a-SiO<sub>2</sub> on monolayer MoS<sub>2</sub>, S vacancy (charge -1; spin moment 1 μB; 1.5 Å into the monolayer MoS2 from the interface; nearest its centre are S at 0.7 Å, Mo at 2.2 Å and Mo at 2.4 Å) in a stack; PBEsol on HSE06+D3(BJ) geometries (remark: atoms' shifts narrowly missed their lab check; one small model of the interface; includes a wider rearrangement of the stack; atoms move off their sites); defect-induced initial-state S 2p core-level shift for one atom 0.7 Å from the defect center -0.48 eV; defect-induced initial-state Mo 3d core-level shift for one atom 2.2 Å from the defect center -0.60 eV; defect-induced initial-state Mo 3d core-level shift for one atom 2.4 Å from the defect center -0.63 eV; defect-induced initial-state S 2p core-level shift for one atom 2.5 Å from the defect center -0.31 eV; defect-induced initial-state S 2p core-level shift for one atom 2.7 Å from the defect center -0.32 eV; defect-induced initial-state Mo 3d core-level shift for one atom 3.0 Å from the defect center -0.37 eV
α-cristobalite SiO<sub>2</sub>(101) with a single-silanol density of 4.9 nm⁻², band of the Si-O stretch of OH bonded to Si (mixed with the bend of OH bonded to Si; motion of the slab's own bonds; 8 modes per cell) at the reacting site before the step O-H* + HfCl4 → O-HfCl3* + HCl, 1.6 nm² surface cell; rev-vdW-DF2 (remark: such values missed their lab check in r2SCAN+rVV10); intensity-weighted band center in the harmonic approximation 899 cm-1
first reaction intermediate formed when HF breaks the Ge-O bond of Ge(OGeH<sub>3</sub>)<sub>2</sub>(OH)-OGeH<sub>3</sub> (a model cluster for GeO<sub>2</sub>) in water, 3 further explicit waters, etchant at 1 mol/L, associative path; at this point: adduct; B3LYP-D4/C-PCM; Ge–O distance to the leaving group 1.798 Å; Ge–F distance to the incoming group 1.906 Å; bond angle between the newly attached and departing groups 89 degrees
gas-phase dissociative ionization e⁻ + Zr(NHtBu)(OMe)3 → Zr(NHtBu)(OMe)2⁺ (rearranged) + OCH3 + 2 e⁻; r²SCAN-D4//ωB97X-D3(BJ) (remark: not checked against measurements); thermochemical onset at 0 K 10.15 eV
adsorbed MoO<sub>2</sub>Cl<sub>2</sub> on clean GaP(110), intact molecule, surface coverage 0.80 nm^-2; rev-vdW-DF2//r²SCAN+rVV10 (remark: the same calculation in r2SCAN+rVV10 missed its lab check); adsorption energy, defined as E(adsorbate/surface) − E(surface) − E(free adsorbate) -1.43 eV
4H-SiC [P63mc], S on C's site next to vanadium (V, which isn't a vacancy) on Si's site, 4H polytype, charge +3, on the C site with 4 Si at 1.89 Å and the Si site with 4 C at 1.88 to 1.89 Å, atom: S with 3 Si at 2.20 Å and 1 V at 2.47 Å, part of the defect; r²SCAN ΔSCF (remark: such values missed their lab check, which had only other elements); S 2p core-level shift with respect to S_C in the +2 charge state -0.12 eV; initial-state component of the S 2p XPS chemical shift, referenced to sulfur substituting for carbon in the +2 charge state 0.00 eV; final-state relaxation contribution to the S 2p BE shift (reference: S on the C sublattice at charge +2) -0.12 eV
monoclinic HfO<sub>2</sub> [P2<sub>1</sub>/c, #14], Hg<sub>Hf</sub>, charge -3, spin 1/2, about C1 symmetry, nucleus: Hf with 7 O at 2.06 to 2.21 Å, 3.89 Å from the atom with the most spin; DD-PBE0 on HSE06 geometries (remark: this charge is never the stable one); local spin population from Voronoi analysis 0.011 electrons
addition MoO<sub>2</sub>(acac)2(g) + HI(g) → MoO(acac)2(OH)I(g), acac: acetylacetonate; ωB97X-D3(BJ); Hirshfeld atomic charge on molybdenum in reactant 1 0.93 e; H–I bond length (reacting bond, second reactant) 1.61 Å; H-I Mayer BO (reacting bond, reactant 2) 0.99
interstitial H near the interface of SiO2 on relaxed Si0.25Ge0.75(001), 8.7 Å into the Si0.25Ge0.75 from interface 1, bonded to 1 Ge + 1 Si at charge +1, bonded to 1 Si at charge -1; r2SCAN (remark: one site in one model; its depth differs with its charge; the same calculation in HSE06 missed its lab check); effective U for charge state 0 -0.29 eV
Ti diffusion along the Σ5 (210)[001] symmetric tilt grain boundary in fcc Al; r2SCAN (remark: this method missed its lab check); segregation energy relative to the most stable site in bulk Al (negative = favourable) -0.19 eV
zinc-blende GaSb [F-43m], Cr on Ga's site, net spin 3 μB at charge 0 and 4 μB at charge -1; r2SCAN (remark: may be a broken-symmetry spin state; such values missed their lab check); emission bandwidth at 0 K for hole capture by a center of charge -1 0.06 eV
a-La<sub>2</sub>O<sub>3</sub>, reaction La-O + NH3 → La-NH2 + H-O of one molecule with one La-O bond, for one 2.34 Å bond chosen as representative, with 7 O around the La under attack and 4 La around the leaving O, at 96°, 102° and 102° to the bond; transition-state theory on r²SCAN+rVV10 (remark: not checked against measurements; a learned potential made the glass; other bonds change too; the search is unsure in glasses with a metal; includes the molecule's move from another atom, where it may react more easily; the attacked bond doesn't fully break; a higher saddle may lie on the way; no tunnelling or back reaction); log10 of the rate constant in s⁻¹ from the pre-reaction complex at 400 °C 2.9; log10 of the rate constant in s⁻¹ from the pre-reaction complex at 900 °C 7.3
aqueous conversion of [Hf(C9H6NO)(OH)5]²⁻ (pentagonal bipyramidal, singlet, ligand bound by 1 phenolic O and 1 ring N) to [Hf(C9H6NO)(OH)5]²⁻ (octahedral, singlet, ligand bound by 1 phenolic O), ligand, in any protonation state: 8-hydroxyquinolinate; ωB97M-V/SMD//B3LYP-D4 with 12 explicit outer waters and a learned potential's vibrations (remark: not checked against measurements; unsure by about 10 kJ/mol); ΔG⦵ at 25 °C 18.0 kJ/mol
Ge(111), with one H on each top Ge atom, etch step (*Ge)GeCl3 + HCl(g) → *GeH + GeCl4(g) (HCl breaking the last Ge-Ge back bond), 1.25 nm² cell; r²SCAN+rVV10; ZPE(TS) − ZPE(adsorbed reactant) -0.07 eV; ΔE<sub>ZPE</sub> of the transition state vs. separated reactants -0.04 eV; ΔZPE for reactant adsorption 0.03 eV; zero-point vibrational energy (ZPVE) correction to the reaction energy, with reactants and products at infinite separation 0.04 eV
a-InGaZnO (In:Ga:Zn = 1:1:4), random O atom, pristine structure; r²SCAN with half a core hole (remark: such values missed their lab check; a learned potential made the glass); mean O K-edge absorption onset over 48 sites (cross-section threshold 0.25 Mb, 1 eV broadening, calibrated to the measured ZnO peak) 532.01 eV; lowest site-resolved O K-edge NEXAFS onset (48 sites, threshold of 0.25 Mb, spectra broadened by 1 eV and calibrated to the experimental peak of ZnO) 531.02 eV; O K-edge onset (σ = 0.25 Mb, 1 eV broadening, calibrated to expt. ZnO peak, max. of 48 sites) 533.16 eV; site-to-site variation in the oxygen K-edge onset (1σ, 48 sites) 0.45 eV; mean O K-edge leading-edge position at 0.25 Mb for the 3 sites with 2 Ga and 1 Zn in the first coordination shell (1 eV broadening, calibrated to the experimental ZnO peak position) 532.80 eV; mean O K-edge leading-edge position at 0.25 Mb for the 11 sites with 1 Ga and 2 Zn in the first coordination shell (1 eV broadening, calibrated to the experimental ZnO peak position) 532.13 eV
BN [P63mc], wurtzite structure, in shear on (0001) along [1-100], other stresses relaxed; r2SCAN (remark: past the first instability in r2SCAN); volumetric strain at a shear strain of 28% 1.6 %; volumetric strain at a shear strain of 31.5% 2.3 %; volumetric strain at a shear strain of 32.4% 2.5 %
monoclinic ZrO2 [P21/c], Ca on Zr's site next to a vacancy of O, charge -1, spin 1/2, on the O site with 3 Zr at a mean 2.09 Å, about C1 symmetry; r²SCAN on HSE06 geometries; total spin-up minus spin-down population of the Ca atoms 0.11 electrons; total spin-up minus spin-down population of the O atoms 0.28 electrons; total spin-up minus spin-down population of the Zr atoms 0.61 electrons
gaseous CaF2, name: calcium difluoride; binary-encounter-Bethe (BEB) theory on G0W0 levels//ωB97X-D3(BJ) (remark: not checked against measurements); σ<sub>ion</sub> (total, electron impact, 15 eV) 0.561 Å²; σ<sub>ion</sub> (total, electron impact, 20 eV) 1.75 Å²; σ<sub>ion</sub> (total, electron impact, 30 eV) 3.35 Å²; σ<sub>ion</sub> (total, electron impact, 50 eV) 4.87 Å²; σ<sub>ion</sub> (total, electron impact, 70 eV) 5.41 Å²; σ<sub>ion</sub> (total, electron impact, 100 eV) 5.54 Å²
GaN, P<sub>N</sub>-V<sub>Ga</sub>, total magnetization (μB): 1 for q = -2, 0 for q = -3; HISS + one-dimensional multiphonon theory with HSE06 coupling (remark: the same atoms are lower as another defect; such values missed their lab check badly, and real capture can be far faster); direct NMP electron capture cross section, 300 K, charge state -2 6e-20 cm²
Ru(CH3CH(CH2)CH3)Cl(CO)3 adsorbed on Al/Ru-terminated RuAl(110); rev-vdW-DF2 (remark: a ligand is bound by another atom than usual); maximum Ru-C bond length within the adsorbate 2.14 Å; largest C-C bond length inside the adsorbate 1.54 Å; d(Ru–O) in the adsorbate 2.29 Å; d(C–O) in the adsorbate 1.24 Å; d(Ru–Cl) in the adsorbate 2.60 Å
amorphous Ga-Zn oxide (Ga:Zn = 2:1), Ga atom (bonded to 4 O at 1.83 to 1.87 Å) (the lower in coupling of 2 such), defect-free, quenched sample 5; LAK on r²SCAN geometries (remark: such values missed their lab check; a learned potential made the glass); NQCC C_Q for Ga-71 -12.8 MHz
oxygen-vacancy–nitrogen complex near the interface of an amorphous SiO<sub>2</sub> film on amorphous InGaZnO<sub>4</sub>, 6.4 Å from interface 1 on the amorphous InGaZnO<sub>4</sub> side; HISS (remark: one site in one model; a nearby site is lower; a lower state of another sort isn't counted; a lower structure may be missing; the defect moves or rebonds away from this site; includes a wider rearrangement of the stack; an unsure charge correction; not checked against measurements); reaction energy of passivation with N<sub>2</sub> as the atomic reservoir, E<sub>F</sub> at midgap of amorphous InGaZnO<sub>4</sub> (negative if exothermic) -1.17 eV; passivation reaction energy at the midgap Fermi level of amorphous InGaZnO<sub>4</sub>, NH<sub>3</sub> consumed and 3/2 H<sub>2</sub> formed (negative if exothermic) 0.05 eV
LiF(100) facet, ligand transfer F* + Hacac → acac* + HF, which hands acac to a top Li atom (originally bonded to 5 F), 1.18 nm² supercell; ωB97M-V//r²SCAN+rVV10 (remark: not checked against measurements; includes a rearrangement after desorption; other bonds change too; the ligand ends on another atom); energy to desorb the gaseous product -0.35 eV
gas-phase ligand exchange MoO2(acac)2 + SiH2Cl2 → MoO2(acac)Cl + SiH2ClOC(CH3)(CHC(CH3)(O)), acac: acetylacetonate; r²SCAN-D4//ωB97X-D3(BJ) (remark: not checked against measurements); 298 K reaction enthalpy 30.8 kJ/mol
La/H co-substituted tetragonal HfO<sub>2</sub> of space group P42/nmc, with La on 3.12% of cation sites and H on 1.56% of anion sites, zero stress, one Hf<sub>31</sub>LaO<sub>63</sub>H special quasirandom structure (SQS); r²SCAN+rVV10 (remark: the tetragonal cell is distorted, and is tetragonal only on average; the cell is held, and may deform if free); effective polar vibrational mode frequency 149 cm-1
clean β-Si<sub>3</sub>N<sub>4</sub>(0001) surface, C atom (bonded to 3 H and Si; one of 3 alike) of intact adsorbed SiMe3(NMe2), at a coverage of 0.67/nm²; HSE06 ΔSCF on r²SCAN+rVV10 geometries (remark: not checked against measurements; the surface is metastable, as it has a lower form; at best metastable, as a reacted form is lower); shift in carbon 1s binding energy from its value for C bonded to 3 H and one Si in N,N-dimethyltrimethylsilylamine vapour 0.46 eV
sapphire (Al<sub>2</sub>O<sub>3</sub>), C<sub>Al</sub>-Ga<sub>Al</sub>, charge +3, C1 symmetry, local vibrational mode: the highest of 3; r2SCAN (remark: its lab check passed, but had no case like this); harmonic vibrational frequency shift on substituting ¹³C for the defect's ¹²C -41.3 cm-1; harmonic isotopic shift on replacing ¹⁶O with ¹⁸O at a site 1.29 Å from the defect's C -10.9 cm-1
aqueous conversion of [Ni(CH2N5)2(OH)(H2O)3]⁻ (octahedral, triplet, ligand bound by 2 ring N) to [Ni(CH2N5)2(OH)(H2O)]⁻ (square planar, singlet, ligand bound by 2 ring N), balanced by liquid water; ligand, in any protonation state: 5-aminotetrazolate; PBE0-D3(BJ)/SMD//B3LYP-D4 with no outer waters (remark: not checked against measurements; a species may have a lower form); ΔG⦵ at 25 °C 32.3 kJ/mol
SnS-type monolayer PbGeTe<sub>2</sub> with Ge and Te in the upper half and Pb and Te in the lower half, structural relaxation initialized in a polar state; r²SCAN+rVV10 (remark: not checked against measurements; another form is lower than the polar one); shortest lead–tellurium distance for 5-coordinate lead 2.97 Å; longest Pb–Te contact around Pb in 5-fold coordination 3.32 Å; shortest germanium–tellurium distance for 5-coordinate germanium 2.74 Å; longest Ge–Te contact around Ge in 5-fold coordination 3.61 Å
wurtzite-type GaN with lithium substituted on 12.5% and tantalum on 12.5% of the cation sites, zero stress, one Ga<sub>36</sub>Li<sub>6</sub>Ta<sub>6</sub>N<sub>48</sub> special quasirandom structure (SQS); r²SCAN+rVV10; mean wurtzite internal parameter u 0.3940
stibnite Sb2S3 [Pnma], interstitial W; HSE06 (remark: a lower state may be missing; spin-orbit coupling matters here, and is left out; less sure for a partly filled d or f shell; this method missed its lab check); (5+/3+) level relative to the valence band maximum 0.84 eV; (5+/3+) level's depth below the conduction band minimum 1.00 eV; (0/2−) level relative to the valence band maximum 1.44 eV; (0/2−) level's depth below the conduction band minimum 0.40 eV
a-InGaZnO (In:Ga:Zn = 3:2:1), In atom (bonded to 6 O; 3.73 Å from the defect) at an O vacancy holding one H (charge +1; as H on metal; the missing O was bonded to 1 In, 1 Ga and 1 Zn; nearest metals Ga at 1.8 Å, Zn at 1.9 Å, In at 2.3 Å, Ga at 3.2 Å and Ga at 3.5 Å); r2SCAN (remark: not checked against measurements; a learned potential made the glass; without the cell's charged background, about 0.2 eV higher per unit of positive charge; with the core hole its sign may differ); initial-state indium 1s core-electron binding energy minus its mean value in the film without defects 0.11 eV; initial-state indium 1s core-electron binding energy minus that of the same atom without the defect -0.04 eV